Calculated properties

1. Np2TlO6 [P4/nmm, no. 129]: r²SCAN formation energy -2.76 eV per atom
2. Mn4CsAsTe3 [C2/m, no. 12]: r2SCAN+rVV10 theoretical density 4.54 g/cc, cohesive energy 3.48 eV per atom